Crystal  Symmetry  Case  Functional  Lowest Γ-point phonon frequency excluding acoustic modes (imaginary reported as negative) [cm-1]
LiH2OCl  Cmcm  +1.5% biaxial strain in the (100) plane, other dimensions held  PET-OMat-S (machine-learned potential)  -31.48